Computed values

Compound & Case & Method & Remark & Electrode ε2 (lower principal value, matched to film, tensile +) [%] & Algebraically larger principal strain of the electrode made commensurate with the film (compression negative) [%] \\
\hline
a shorted capacitor of tetragonal (P4mm) KNbO3 (001) between Ir-ended IrAl(001) electrodes & 16 cation planes thick, ending in NbO2 below and KO above, CsCl-type IrAl strained to fit the film, abrupt single-domain model & r2SCAN+rVV10 & not checked against measurements & -6.1 & -6.1 \\
shorted MIM capacitor with a wurtzite AlN(0001) dielectric and Pd(001) electrodes & monodomain ferroelectric 8 cation layers thick, fcc Pd constrained to its in-plane lattice, abrupt interfaces & r2SCAN+rVV10 & not checked against measurements & -2.6 & -1.6 \\
short-circuited Ag(001)/KNbO3(001)/Ag(001) capacitor with a tetragonal P4mm film & 17 cation planes thick, ending in NbO2, fcc Ag strained to fit the film, started as one domain & r2SCAN+rVV10 & not checked against measurements & -2.8 & -2.8 \\